Task: estimate the HSE06 ΔSCF on r2SCAN+rVV10 geometries result for a Cl atom (in ClH2HfO2; bonded to Hf; accepting an H bond from O) of the adsorbed product of the step O-HfCl2(OH)* + H2O → O-HfCl(OH)2* + HCl (earlier: HfCl4 binds at O-H and loses Cl as HCl, then H2O replaces the grafted group's Cl with OH, releasing HCl) on α-cristobalite SiO2(101) surface with 4.9 single silanol groups per nm² (coverage 0.61 per nm²) (remark: its lab check passed, but had no case like this; the product may have lower forms).
Answer: BE(Cl 2p3/2) relative to E_vac of the surface prior to adsorption (single-line experimental calibration) 204.95 eV

Task: estimate the r2SCAN ΔSCF on r2SCAN+rVV10 geometries result for a Cl atom (in Cl3Hf; bonded to Hf; one of 2 alike) of the adsorbed product of the step O-H* + HfCl4 → O-HfCl3* + HCl on HfO2(001) (monoclinic, hydroxylated, bridging OH at 7.6 nm⁻²) (coverage 0.95 per nm²) (remark: its lab check passed, but had no case like this; the product may have lower forms).
Answer: BE(Cl 2p3/2) relative to E_vac of the surface prior to adsorption (single-line experimental calibration) 203.35 eV

Task: estimate the r2SCAN ΔSCF on r2SCAN+rVV10 geometries result for a Cl atom (in Cl3W; bonded to W, and to Ru of the surface) of the adsorbed product of the step WCl4* → WCl3* + Cl* (earlier: WCl5 dissociates at its bond to Cl) on bare Ru(0001) (coverage 0.99 per nm²) (remark: its lab check passed, but had no case like this; the product may have lower forms).
Answer: Cl 2p3/2 XPS peak position on a Fermi-referenced binding-energy scale calibrated with one measured line 198.95 eV

Task: estimate the PBEsol ΔSCF on r2SCAN+rVV10 geometries result for a Cl atom (bonded to Hf; accepting an H bond from O; Cl-Hf 2.50 Å) of intact adsorbed HfCl4 on a-Al2O3 (7.2 OH/nm²) (coverage 0.90 per nm²) (remark: its lab check passed, but had no case like this; one small patch, and a learned potential made the glass; the surface is metastable, as it has a lower form; a bond of the surface opens).
Answer: BE(Cl 2p3/2) relative to E_vac of the surface prior to adsorption (single-line experimental calibration) 203.48 eV

Task: estimate the r2SCAN ΔSCF on r2SCAN+rVV10 geometries result for a Cl atom (bonded to Ni and 2 Al of the surface) of reacted SiH3Cl (split into SiH3 (on Ni) and Cl (on Al and Ni)) on bare NiAl (110) substrate (coverage 1.08 per nm²) (remark: its lab check passed, but had no case like this; other products may be lower).
Answer: Cl 2p3/2 XPS peak position on a Fermi-referenced binding-energy scale calibrated with one measured line 198.75 eV

Q: What does PBEsol ΔSCF on r2SCAN+rVV10 geometries give for a Cl atom (in Cl3Ti; bonded to Ti, and to 2 Mo of the surface; Cl-Ti 2.48 Å, Cl-surface Mo 2.61 Å) of the adsorbed product of the step TiCl4 → TiCl3* + Cl* on clean (110) surface of molybdenum (coverage 0.89 per nm²) (remark: its lab check passed, but had no case like this; the product may have lower forms)?
A: The Cl 2p3/2 XPS peak position on a Fermi-referenced binding-energy scale calibrated with one measured line is 199.67 eV.

Q: What does r2SCAN ΔSCF on r2SCAN+rVV10 geometries give for a Cl atom (in AlCl2; bonded to Al; Cl-Al 2.13 Å) of reacted AlCl3 (split into AlCl2F (with F from the slab, on F) and Cl (on Si)) on silicon (100) surface in the 2×1 reconstruction with one fluorine atom bonded to each dimer atom (coverage 0.85 per nm²) (remark: its lab check passed, but had no case like this; other products may be lower)?
A: The BE(Cl 2p3/2) relative to E_vac of the surface prior to adsorption (single-line experimental calibration) is 204.89 eV.

Q: What does r2SCAN ΔSCF on r2SCAN+rVV10 geometries give for a Cl atom (in CH3Cl2Si; bonded to Si, and to Rh of the surface; one of 2 alike) of reacted SiMeCl3 (split into CH3Cl2Si (on Rh) and Cl (on Rh)) on bare Rh(111) (coverage 1.01 per nm²) (remark: its lab check passed, but had no case like this; other products may be lower)?
A: The Cl 2p3/2 XPS peak position on a Fermi-referenced binding-energy scale calibrated with one measured line is 199.07 eV.

Task: estimate the r2SCAN ΔSCF on r2SCAN+rVV10 geometries result for a Cl atom (bonded to 3 Cu of the surface; one of 2 alike) of reacted GaCl3 (split into ClGa (on Cu) and 2 × Cl (on Cu)) on bare Cu(111) (coverage 1.14 per nm²) (remark: its lab check passed, but had no case like this; other products may be lower).
Answer: Cl 2p3/2 XPS peak position on a Fermi-referenced binding-energy scale calibrated with one measured line 198.27 eV

Q: What does r2SCAN ΔSCF on r2SCAN+rVV10 geometries give for a Cl atom (in Cl3Hf; bonded to Hf; Cl-Hf 2.38 Å) of reacted HfCl4 (split into Cl3Hf (on Al and Ru) and Cl (on Al and Ru)) on bare RuAl (110) substrate (coverage 1.00 per nm²) (remark: its lab check passed, but had no case like this; other products may be lower)?
A: The Cl 2p3/2 XPS peak position on a Fermi-referenced binding-energy scale calibrated with one measured line is 198.61 eV.

Q: What does PBEsol ΔSCF on r2SCAN+rVV10 geometries give for a Cl atom (bonded to Ti of the surface) of the adsorbed product of the step MoCl5 → MoCl4* + Cl* on bare TiN (100) substrate (coverage 0.86 per nm²) (remark: its lab check passed, but had no case like this; the product may have lower forms)?
A: The Cl 2p3/2 XPS peak position on a Fermi-referenced binding-energy scale calibrated with one measured line is 197.84 eV.

Q: What does RPBE ΔSCF on r2SCAN+rVV10 geometries give for a Cl atom (bonded to Si of the surface; one of 2 alike) of reacted Cl2 (split into 2 × Cl (on Si)) on clean NiSi(010) surface (indexed in Pnma with b as the shortest axis) (coverage 0.89 per nm²) (remark: its lab check passed, but had no case like this; the thin slab distorts; the surface is metastable, as it has a lower form; other products may be lower)?
A: The Cl 2p3/2 XPS peak position on a Fermi-referenced binding-energy scale calibrated with one measured line is 198.63 eV.

Q: What does RPBE ΔSCF on r2SCAN+rVV10 geometries give for a Cl atom (in ClMoO2; bonded to Mo) of the adsorbed product of the step MoO2Cl2 → MoO2Cl* + Cl* on bare W(110) (coverage 0.88 per nm²) (remark: its lab check passed, but had no case like this; the product may have lower forms)?
A: The Cl 2p3/2 XPS peak position on a Fermi-referenced binding-energy scale calibrated with one measured line is 198.03 eV.

Q: What does PBEsol ΔSCF on r2SCAN+rVV10 geometries give for a Cl atom (in Cl4Mo; bonded to Mo; one of 4 alike) of the adsorbed product of the step N-H* + MoCl5 → N-MoCl4* + HCl on β-Si3N4(0001) termination carrying 6.0 NH2 + 6.0 NH per nm² (coverage 0.67 per nm²) (remark: its lab check passed, but had no case like this; the product may have lower forms)?
A: The BE(Cl 2p3/2) relative to E_vac of the surface prior to adsorption (single-line experimental calibration) is 201.81 eV.

Q: What does r2SCAN ΔSCF on r2SCAN+rVV10 geometries give for a Cl atom (bonded to 3 Ir of the surface; one of 2 alike) of reacted SOCl2 (split into OS (on Ir) and 2 × Cl (on Ir)) on clean (111) surface of iridium (coverage 0.98 per nm²) (remark: other products may be lower)?
A: The Cl 2p3/2 XPS peak position on a Fermi-referenced binding-energy scale calibrated with one measured line is 198.69 eV.

Q: What does HSE06 ΔSCF on r2SCAN+rVV10 geometries give for a Cl atom (bonded to Si, and to Zn of the surface) of intact adsorbed Si2Cl6 on amorphous InGaZnO4 with 6.9 OH per nm² (coverage 0.86 per nm²) (remark: its lab check passed, but had no case like this; one small patch, and a learned potential made the glass; the surface is metastable, as it has a lower form; at best metastable, as a reacted form is lower; a bond of the surface opens)?
A: The BE(Cl 2p3/2) relative to E_vac of the surface prior to adsorption (single-line experimental calibration) is 203.74 eV.